a bilayer of HfSSe (S-Hf-Se from the bottom) on HfS2 in AbC BcA stacking, sites lettered from the bottom, anions in capitals, strained to a common lattice / HSE06 on r2SCAN+rVV10 geometries (remark: not checked against measurements) / Γ-point valence band edge referenced to the upper vacuum level -6.282 eV / layer-projected weight of the valence band maximum (VBM) on layer 1 from the bottom 0.00 % / layer-projected weight of the valence band maximum (VBM) on layer 2 from the bottom 100 % / M-point conduction-band minimum (CBM) measured from the upper-surface vacuum level -5.027 eV / proportion of the conduction-band-edge state localised in layer 1 from the bottom 61 % / proportion of the conduction-band-edge state localised in layer 2 from the bottom 39 %
reaction Mo(CH2CHCH2)Cp(CO)2* + O* → Mo(CH2CHCH2)(CO)2* + cyclo[CH(O)CHCHCHCH]* on Mo(110) precovered with 4.6 O per nm², 1.75 nm² cell / r2SCAN+rVV10//rev-vdW-DF2 (remark: the same calculation in rev-vdW-DF2 missed its lab check on clean surfaces' barriers; the barrier may be too low, as DFT didn't follow the whole path; DFT didn't follow the whole path) / reaction barrier referenced to the separately adsorbed reactants 3.88 eV
p(2×2) asymmetric-dimer model of clean Ge(100), one impact of a neutral 15 eV Ar atom, incident along the normal, on a line that passes 1.00 Å from Ge 1.6 Å below the top and 1.57 Å from Ge 3.0 Å below the top, slab at 0 K / r2SCAN molecular dynamics (remark: one trajectory, not a mean) / max. Ar depth relative to the highest host atom (positive below, negative above) 0.99 Å / minimum projectile–Ge separation during the impact 1.87 Å / peak recoil kinetic energy of any single Ge atom in the slab 3.24 eV
CHCCHC* → CCHCC* + H* step on a θ-CuAl2(101) slab with mixed Al/Cu termination / RPBE//rev-vdW-DF2 (remark: not checked against measurements) / reaction energy with each species adsorbed separately 0.48 eV